Computed values

crystal & symmetry & system & theory & remark & result & experiment \\
\hline
Ga$_4$SnSb$_2$Se & I$\bar{4}$2m & Te dopant on a Sb site, substitution level 1/8 & AM05 & doubtful: it includes the strain energy of another functional's geometry & ΔE$_{sub}$ 0.02 eV & - \\
LiSnAs & R$\bar{3}$m & (10$\bar{1}$1) surface plane, slab thickness = 14.4 Å & r²SCAN & doubtful: it includes the strain energy of another functional's geometry & γ$_{surf}$ 0.33 J/m² & - \\
CaMnF6 & P312 & - & PBE0-1/3 & - & calculated largest E$_g$ near the Fermi energy 7.428 eV; calculated gap between the highest occupied and lowest unoccupied levels 7.428 eV; highest spin magnetic moment among all atomic sites 2.705 μB & - \\
Ta3B4 & Immm & Re substituting for Ta (7-fold site), 1 in 15 & PBEsol & - & density of states within about 0.4 eV of the Fermi energy 0.296 states/eV per atom & - \\
CaZnO$_2$ & P3$_1$21 & (10$\bar{1}$0) surface plane, slab thickness = 15.7 Å & r2SCAN+D3(BJ) & - & ionization potential (IP) 4.74 eV & - \\
Hf$_3$TiBi$_2$P$_2$ & P3m1 & - & r²SCAN & - & formation energy from the elements -0.90 eV atom⁻¹ & - \\
ZrCoSiGe & R3m & As dopant on a Si site, 12.5% As doping & r²SCAN & - & a-axis lattice constant 3.839 angstrom; c 14.26 angstrom; mean distance between the dopant and its 3 nearest neighbours 2.339 angstrom; change in average atomic volume 0.713 % & - \\
Co2NiCu2 & I4mm & (110) surface, 5.2 Å film & HISS & doubtful: the run may have ended in a false, metastable or unconverged electronic or spin state & electron work function 4.28 eV & - \\
Ru$_6$GaGe & P$\bar{6}$m2 & - & rev-vdW-DF2 & - & formation energy from the elements 0.14 eV atom⁻¹ & - \\
Rb$_3$K$_3$Pd$_3$SiC$_5$ & P31m & pair in the close arrangement & optB88-vdW & - & calculated largest E$_g$ near the Fermi energy 1.067 eV; calculated gap between the highest occupied and lowest unoccupied levels 1.067 eV & - \\
Si$_2$GeSn & I2$_1$2$_1$2$_1$ & Ga dopant on a Si site (next to 2 Ge and 2 Si), substitution level 1/16 & LDA & doubtful: it includes the strain energy of another functional's geometry & ΔE$_{sub}$ 0.07 eV & - \\
Ca$_3$Pd$_2$Ag & P4/mmm & Mg dopant on an Ag site, substitution level 1/4 & r²SCAN & - & a-axis lattice constant 3.577 angstrom; c 10.81 angstrom; mean distance between the dopant and its 14 nearest neighbours 3.397 angstrom; change in average atomic volume 1.573 % & - \\
Ag$_2$CdGeS$_4$ & I$\bar{4}$2m & neutral Ag-site vacancy, 32-atom simulation cell & HSE06 & - & calculated largest E$_g$ near the Fermi energy 1.824 eV; calculated gap between the highest occupied and lowest unoccupied levels 0.000 eV & undoped Ag2CdGeS4 (orthorhombic, Pna2_1, Pna21): band gap 2.32 eV \\
CsRbMgCrH6 & P3m1 & - & PBEsol & - & Voigt–Reuss–Hill shear modulus 11.55 GPa; E$_{Hill}$ 28.96 GPa; highest Γ-point phonon frequency of the simulation cell 1430 cm-1; mixing enthalpy with respect to P$\bar{3}$m1 Cs$_2$MgCrH$_6$ and P$\bar{3}$m1 Rb$_2$MgCrH$_6$ 1.560 meV atom⁻¹; Poisson's ratio (Voigt–Reuss–Hill average) 0.254; isotropic aggregate V$_P$ 3.385 km/s & - \\
WMoGeSi3 & P4/mmm & Fe substituting for W (next to 2 Ge and 8 Si), 1 in 8 & r2SCAN+rVV10 & - & ΔE$_{sub}$ 1.33 eV & - \\
Ti$_5$VIr$_6$ & Immm & (001) surface plane, slab thickness = 12.1 Å & r²SCAN & - & density of states within about 0.2 eV of the Fermi energy 0.747 states/eV per atom; spin polarization around the Fermi energy 1.74 %; highest spin magnetic moment among all atomic sites 1.605 μB & - \\
CaBi & P4/mmm & (110) surface plane, slab thickness = 10.5 Å & PBEsol & doubtful & density of states within about 0.2 eV of the Fermi energy 0.293 states/eV per atom & - \\
NaPt3O4 & Pm-3n & Sn substituting for Pt, 1 in 12 & HSE06 & doubtful: it includes the strain energy of another functional's geometry & ΔE$_{sub}$ -1.78 eV & - \\
Cd$_2$ZnTe$_3$ & P1 & neutral Zn-site vacancy, 36-atom simulation cell & r²SCAN & - & average nearest-neighbor outward relaxation at the defect site -0.132 angstrom; largest host-atom relaxation distance 0.167 angstrom & - \\
NbRh & Pmma & (100) surface plane, slab thickness = 6.8 Å & PBEsol & - & electron work function 4.66 eV & - \\
Cu3SbTe4 & Pmn21 & (010) surface, 14.6 Å film & r2SCAN+D3(BJ)-ATM & - & electron work function 5.10 eV & - \\
PtV$_2$Se$_6$ & C2/m & 2D form, 2-layer & HSE06+D3(BJ) & - & calculated energy gap 0.00 eV & - \\
RhCo4 & P-6m2 & Fe substituting for Co (site 1 of 5), 4.17% Fe & PBEsol & - & density of states within about 0.4 eV of the Fermi energy 1.164 states/eV per atom; spin polarization around the Fermi energy -25.08 %; net spin magnetisation per cell 43 μB; highest spin magnetic moment among all atomic sites 2.531 μB & - \\
ZnGaAlSe$_3$Te & P1 & As dopant on a Te site, substitution level 1/5 & HSE06 & - & calculated largest E$_g$ near the Fermi energy 1.298 eV; calculated gap between the highest occupied and lowest unoccupied levels 1.298 eV; net spin magnetisation per cell 1 μB; highest spin magnetic moment among all atomic sites 0.430 μB & - \\
NbWS$_3$Se & - & Sb dopant on a Se site in a sheet, substitution level 1/6 & r²SCAN & - & density of states within about 0.4 eV of the Fermi energy 0.409 states/eV per atom & - \\
TaWS$_3$Se & Cm & 2D form, 2-layer & vdW-DF-cx & doubtful & electron work function 5.91 eV & - \\
BaAg$_2$BSe$_4$ & I$\bar{4}$2m & (100) surface plane, slab thickness = 6.8 Å & HSE06 & - & density of states within about 0.2 eV of the Fermi energy 0.276 states/eV per atom & - \\
Ga$_4$GeSiO$_{10}$ & P$\bar{1}$ & - & r²SCAN & - & a-axis lattice constant 4.850 angstrom; unit cell dimension b 5.470 angstrom; c 6.795 angstrom & - \\
wolframite-type magnesium molybdate & P2/c & Si dopant on an O site (next to 1 Mg and 2 Mo), substitution level 1/16 & PBEsol & doubtful: the cell isn't fully relaxed & ΔE$_{sub}$ 4.17 eV & - \\
Zn$_6$S$_3$Se$_2$Te & Cm & P dopant on a S site (site 2 of 3), substitution level 1/9 & OFR2 & doubtful: it includes the strain energy of another functional's geometry & ΔE$_{sub}$ 1.97 eV & - \\
Hg2ZnSe3 & P3m1 & neutral Se vacancy (next to 3 Hg and 1 Zn), 24-atom cell & PBEsol & - & calculated gap between the highest occupied and lowest unoccupied levels 0.079 eV & - \\
Mo$_4$Al$_3$ & I4/mmm & W dopant on a Mo site (next to 6 Al and 8 Mo), substitution level 1/20 & PBEsol & - & density of states within about 0.4 eV of the Fermi energy 0.540 states/eV per atom & - \\